{"compound": "rhombohedral ordered LiPbP0.5Sb0.5", "space_group": "R3m", "method": "hybrid DFT (HSE06)", "remark": "doubtful: it includes the strain energy of another functional's geometry", "formation energy [eV/atom]": -0.19}
{"compound": "tetragonal ordered In0.5Al0.5As0.25Sb0.75", "space_group": "P-4m2", "method": "DFT (PBEsol)", "formation energy [eV/atom]": -0.12}